Computed values

We ran HSE06 ΔSCF on r2SCAN geometries on a Ga atom (neighbours O at 1.90, 1.90, 1.90 and 2.14 Å; H at 1.68 Å; nearest metal Zn at 2.85 Å; 1.68 Å from the defect) at interstitial H (charge -1; as H on metal; nearest metals Ga at 1.7 Å, Zn at 1.9 Å, Zn at 2.6 Å, Ga at 3.1 Å and Ga at 3.3 Å) in a-In–Ga–Zn–O with cation ratio In:Ga:Zn = 1:4:1 (remark: not checked against measurements; a learned potential made the glass; usually not the lowest form at this charge; without the cell's charged background, about 0.2 eV higher per unit of positive charge) and found that its Ga 2p core-level shift (CLS) from the mean Ga binding energy in the pristine film is -0.05 eV.
When the metal atom (of those within 4 Å) whose 1s level changes most at an O vacancy (charge +2) in non-crystalline Ga2O3 is calculated with HSE06 ΔSCF on r2SCAN geometries (remark: not checked against measurements; a learned potential made the glass; without the cell's charged background, about 0.2 eV higher per unit of positive charge; some sites aren't minima in HSE06; some sites include a lasting rearrangement of the glass), the Ga 2p XPS binding-energy shift from the element's average in the defect-free film (mean over 39 Ga-occupied sites) is 0.48 eV, the ΔEB(Ga 2p) relative to the Ga average in the defect-free film (minimum of 39 Ga sites) is -0.87 eV, the Ga 2p BE shift vs. the defect-free film's Ga mean (highest of 39 sites occupied by Ga) is 1.33 eV, the Ga 2p BE shift vs. the defect-free film's Ga mean (average of the 24 sites with 4 O as bonded neighbors) is 0.59 eV and the Ga 2p BE shift vs. the defect-free film's Ga mean (average of the 14 sites with 5 O as bonded neighbors) is 0.37 eV.
We ran LAK ΔSCF on r2SCAN geometries on a Ga atom (neighbours O at 1.84, 1.86, 1.94, 2.11 and 2.17 Å; nearest metal Ga at 2.87 Å; 3.05 Å from the defect) at an O vacancy (charge +2; the missing O was bonded to 1 In and 2 Ga; nearest metals In at 2.4 Å, Ga at 2.4 Å, Zn at 2.7 Å, Zn at 2.8 Å and Zn at 3.0 Å) in amorphous In-Ga-Zn oxide (In:Ga:Zn = 1:2:1) (remark: not checked against measurements; a learned potential made the glass; without the cell's charged background, about 0.2 eV higher per unit of positive charge) and found that its Ga 2p core-level shift (CLS) from the mean Ga binding energy in the pristine film is 0.09 eV.
We ran HSE06 ΔSCF on r2SCAN geometries on a Ga atom (with a share of the trapped electrons; neighbours O at 1.87, 1.88 and 1.91 Å; nearest metal Ga at 2.38 Å; 4.16 Å from the defect) at interstitial H (charge -1; as a hydroxyl; nearest metals Ga at 2.6 Å, Ga at 2.6 Å, Ga at 2.8 Å, Ga at 2.8 Å and In at 3.0 Å) in amorphous InGaO_x (In/Ga = 1/5) (remark: not checked against measurements; a learned potential made the glass; the structure isn't a minimum in HSE06; metals trap two of the electrons, and in HSE06 such forms are almost never as stable as charge +1; includes a lasting rearrangement of the glass; without the cell's charged background, about 0.2 eV higher per unit of positive charge) and found that its Ga 2p core-level shift (CLS) from the mean Ga binding energy in the pristine film is -0.49 eV.
We ran HSE06 ΔSCF on a Ga atom (bonded to 3 N at 1.99 to 2.05 Å; 1.8 Å from the defect's centre; 0.6 Å into the GaN from the interface at the Ga face (0001) of GaN) at an O vacancy (charge 0; 1.1 Å into the amorphous Al2O3 from the interface at the Ga face (0001) of GaN) in a stack of Al2O3/GaN(0001) interface (remark: atoms' shifts narrowly missed their lab check; one small model of the interface; the glass has partly ordered) and found that its Ga 2p core-level shift (CLS) referenced to the same atom in the defect-free cell is -0.59 eV.
We ran HSE06 ΔSCF on a Ga atom (bonded to 1 H at 1.83 Å and 4 N at 1.97 to 2.02 Å; bonded to the added H; 3.5 Å into the GaN from the interface at the Ga face (0001) of GaN) at interstitial H (charge -1; 2.9 Å into the GaN from the interface at the Ga face (0001) of GaN) in a stack of coherently strained Al0.25Ga0.75N on GaN(0001) (remark: atoms' shifts narrowly missed their lab check; one small model of the interface; the alloy is an ordered stand-in) and found that its Ga 2p core-level shift (CLS) referenced to the same atom in the defect-free cell is -0.70 eV.
When a random atom in a-In–Ga–Zn–O with cation ratio In:Ga:Zn = 5:1:3 (pristine) is calculated with r2SCAN ΔSCF (remark: not checked against measurements; a learned potential made the glass), the Ga 2p XPS binding-energy shift from the element's mean in the defect-free film (12-site average) is -0.08 eV, the Ga 2p BE shift vs. the defect-free film's Ga mean (lowest of 12 sites) is -0.52 eV, the Ga 2p core-level binding energy shift relative to the Ga average in the defect-free film (maximum over 12 sites) is 0.34 eV, the 1-sigma scatter of the gallium 2p core-electron binding energy shift (ΔCEBE) across 12 sites is 0.25 eV, the In 3d XPS binding-energy shift from the element's mean in the defect-free film (12-site average) is -0.05 eV and the In 3d BE shift vs. the defect-free film's In mean (lowest of 12 sites) is -0.39 eV.
We ran r2SCAN ΔSCF on a Ga atom (neighbours O at 1.80, 1.83, 1.84 and 2.00 Å; nearest metal Ga at 2.77 Å; 2.45 Å from the defect) at an O vacancy (charge +2; the missing O was bonded to 1 In and 2 Ga; nearest metals In at 2.2 Å, Ga at 2.4 Å, Ga at 2.8 Å, In at 2.9 Å and In at 3.4 Å) in amorphous InGaO_x (In/Ga = 1/1) (remark: not checked against measurements; a learned potential made the glass; includes a lasting rearrangement of the glass; without the cell's charged background, about 0.2 eV higher per unit of positive charge) and found that its Ga 2p core-level shift (CLS) from the mean Ga binding energy in the pristine film is 0.45 eV.
We ran HSE06 ΔSCF on a Ga atom (bonded to 4 N at 1.83 to 1.94 Å; 1.8 Å from the defect's centre; 1.6 Å into the GaN from the interface at the N face (000-1) of GaN) at an N dangling bond (backed by three Ga) (charge -1; 1.0 Å into the GaN from the interface at the N face (000-1) of GaN) in a stack of SiO2 on the polar planes of GaN (remark: atoms' shifts narrowly missed their lab check; one small model of the interface) and found that its ΔEB(Ga 2p) with respect to the mean EB inside the GaN without the defect is -1.19 eV.
When a Ga atom (bonded to 1 O at 2.04 Å and 3 As at 2.42 to 2.49 Å; 2.4 Å from the defect's centre; 1.1 Å into the GaAs from the interface) at an As dangling bond (backed by three Ga) (charge -1; 0.7 Å into the GaAs from the interface) in a stack of HfO2/GaAs(110) interface is calculated with PBEsol ΔSCF on HSE06 geometries (remark: atoms' shifts narrowly missed their lab check; one small model of the interface), the ΔEB(Ga 2p) with respect to the mean EB inside the GaAs without the defect is -0.14 eV, the Ga 2p ΔBE (initial-state part, ref. mean BE inside GaAs without the defect) is -0.42 eV and the final-state shift ΔE_fin(Ga 2p) relative to the defect-free GaAs interior mean is 0.28 eV.
When a Ga atom (with a share of the trapped electrons; neighbours O at 1.87, 1.98 and 2.02 Å; nearest metal Ga at 2.55 Å; 1.49 Å from the defect) at an O vacancy (charge 0; the missing O was bonded to 3 Ga; nearest metals Ga at 1.5 Å, Ga at 1.7 Å, Ga at 2.9 Å, Ga at 3.0 Å and Zn at 3.5 Å) in amorphous GaZnO_x (Ga/Zn = 5/1) is calculated with r2SCAN ΔSCF (remark: not checked against measurements; a learned potential made the glass), the Ga 2p core-level shift (CLS) from the mean Ga binding energy in the pristine film is -0.25 eV.
We ran LAK ΔSCF on r2SCAN geometries on a Ga atom (neighbours O at 1.87, 1.90, 1.93, 1.97 and 1.98 Å; nearest metal In at 2.98 Å; 2.38 Å from the defect) at interstitial H (charge +1; as a hydroxyl; nearest metals Ga at 2.4 Å, In at 2.6 Å, Ga at 2.7 Å, Ga at 3.1 Å and Ga at 3.2 Å) in amorphous In-Ga-Zn oxide (In:Ga:Zn = 3:2:1) (remark: not checked against measurements; a learned potential made the glass; includes a lasting rearrangement of the glass; without the cell's charged background, about 0.2 eV higher per unit of positive charge) and found that its Ga 2p core-level shift (CLS) from the mean Ga binding energy in the pristine film is -0.09 eV.
When a Ga atom (neighbours O at 1.83, 1.84 and 1.85 Å; H at 1.52 Å; nearest metal Ga at 2.97 Å; 1.52 Å from the defect) at an O vacancy with one H 3.1 Å away (charge -1; as H on metal; the missing O was bonded to 1 In, 2 Ga and 1 Zn; the metals nearest to the vacant site are Zn at 1.6 Å, In at 2.0 Å, Ga at 2.3 Å, In at 3.2 Å and Ga at 3.4 Å) in a-InGaZnO4 (low density, 5.24 g/cc) is calculated with r2SCAN ΔSCF (remark: not checked against measurements; a learned potential made the glass; it may ionize in a larger cell; metals trap two of the electrons, and in HSE06 such forms are almost never as stable as charge +1; without the cell's charged background, about 0.2 eV higher per unit of positive charge), the Ga 2p core-level shift (CLS) from the mean Ga binding energy in the pristine film is -0.45 eV.
When a Ga atom (bonded to 5 O at 1.81 to 2.21 Å; 3.7 Å from the defect's centre; 0.9 Å into the amorphous InGaZnO4 from the interface) at C on O's site with added H (charge +7; 4.6 Å into the amorphous InGaZnO4 from the interface) in a stack of a-Al2O3 on a-InGaZnO4 is calculated with r2SCAN ΔSCF on HSE06 geometries (remark: atoms' shifts narrowly missed their lab check; one small model of the interface; includes a wider rearrangement of the stack; an unsure alignment; atoms move off their sites), the Ga 2p core-level shift (CLS) referenced to the same atom in the defect-free cell is 1.80 eV.
When a Ga atom (with a share of the trapped electrons; neighbours O at 1.88 and 2.14 Å; H at 1.61 Å; nearest metal Zn at 2.46 Å; 1.19 Å from the defect) at an O vacancy with one H 2.2 Å away (charge -1; as H on metal; the missing O was bonded to 2 Ga and 1 Zn; the metals nearest to the vacant site are Ga at 1.2 Å, Zn at 1.9 Å, Ga at 2.4 Å, Ga at 2.7 Å and Zn at 3.1 Å) in amorphous GaZnO_x (Ga/Zn = 2/1) is calculated with HSE06 ΔSCF on r2SCAN geometries (remark: not checked against measurements; a learned potential made the glass; metals trap two of the electrons; without the cell's charged background, about 0.2 eV higher per unit of positive charge), the Ga 2p core-level shift (CLS) from the mean Ga binding energy in the pristine film is -0.63 eV.
When a Ga atom (neighbours O at 1.84, 1.89 and 1.91 Å; H at 1.52 Å; nearest metal Ga at 2.68 Å; 1.52 Å from the defect) at an O vacancy holding one H (charge -1; as H on metal; the missing O was bonded to 2 In and 2 Ga; nearest metals In at 1.8 Å, Ga at 2.0 Å, In at 2.1 Å, Ga at 2.5 Å and Ga at 3.7 Å) in amorphous In-Ga oxide (In:Ga = 1:2) is calculated with LAK ΔSCF on r2SCAN geometries (remark: not checked against measurements; a learned potential made the glass; metals trap two of the electrons, and in HSE06 such forms are almost never as stable as charge +1; without the cell's charged background, about 0.2 eV higher per unit of positive charge), the Ga 2p core-level shift (CLS) from the mean Ga binding energy in the pristine film is -0.13 eV.